First-principles data

## Sc₂N (P3̄m1, trigonal), no spin
r2SCAN+rVV10 results
density: 3.58 g/cm³
cohesive energy: 5.84 eV/atom
states at Fermi level: 0.861 per eV per atom